First-principles data

Crystal & Method & W_sep [J/m²] & Minimum interfacial distance [Å] & Interfacial dipole energy [eV] \\
\hline
rock-salt NaI(100)/hexagonal InGaO₃(101̄2) & r2SCAN+rVV10 & 0.581 & 2.19 & -1.65 \\